DFT results

Formula  Case  Functional  Remark  Result
(001)-oriented polar orthorhombic Hf0.5Zr0.5O2 (space group Pca2_1) between short-circuited (110)-oriented molybdenum electrodes  8 cation planes thick, ordered alloy, bcc Mo strained to fit the film, abrupt single-domain model, polarization counted from cubic fluorite, polarized from bottom to top, with one O vacancy between cation planes 5 and 6 from the bottom, on a site that is fourfold in the bulk, one per 79 Å², neutral cell  r2SCAN+rVV10  not checked against measurements  vacancy formation energy (relative to O2 at 0 K, uncorrected) 6.49 eV; number of electrons that the defect gives the bottom electrode's own atoms (Bader) 0.00; number of electrons that the defect gives the top electrode's own atoms (Bader) 0.00
short-circuited Rh(111)/Hf0.5Zr0.5O2(111)/Rh(111) capacitor with the film in the ferroelectric Pca2_1 phase  6 cation planes thick, ordered alloy, fcc Rh strained to fit the film, abrupt single-domain model, polarization counted from cubic fluorite, polarized from bottom to top, with one O vacancy in the outermost layer at the bottom interface, one per 45 Å², neutral cell  RPBE on r2SCAN+rVV10 geometries  not checked against measurements  vacancy formation energy (relative to O2 at 0 K, uncorrected) 2.60 eV
MFM capacitor at V = 0 (film: Pca21 Hf0.5Zr0.5O2 (001), both electrodes: TiN (111) with Ti termination)  8 cation planes thick, ordered alloy, rock-salt TiN strained to fit the film, abrupt single-domain model, polarization counted from cubic fluorite, polarized from bottom to top, with one O vacancy between cation planes 4 and 5 from the bottom, on a site that is threefold in the bulk, one per 79 Å², neutral cell  r2SCAN+rVV10  not checked against measurements; the film became distorted at an interface  vacancy formation energy (relative to O2 at 0 K, uncorrected) 6.90 eV; number of electrons that the defect gives the bottom electrode's own atoms (Bader) -0.01; number of electrons that the defect gives the top electrode's own atoms (Bader) 0.00
(111)-oriented polar orthorhombic Hf0.5Zr0.5O2 (space group Pca2_1) between short-circuited (0001)-oriented ruthenium electrodes  6 cation planes thick, ordered alloy, hcp Ru strained to fit the film, abrupt single-domain model, polarization counted from cubic fluorite, polarized from bottom to top, with one O vacancy just above cation plane 5 from the bottom (by its place in the cubic fluorite), on a site that is fourfold in the bulk, one per 45 Å², neutral cell  RPBE on r2SCAN+rVV10 geometries  not checked against measurements  vacancy formation energy (relative to O2 at 0 K, uncorrected) 5.09 eV
a shorted capacitor of polar (Pca21) HfO2 (111) between Ru(0001) electrodes  6 cation planes thick, hcp Ru strained to fit the film, abrupt single-domain model, polarization counted from cubic fluorite, polarized from bottom to top, with one O vacancy just above cation plane 1 from the bottom (by its place in the cubic fluorite), on a site that is fourfold in the bulk, one per 45 Å², neutral cell  RPBE on r2SCAN+rVV10 geometries  not checked against measurements  vacancy formation energy (relative to O2 at 0 K, uncorrected) 4.16 eV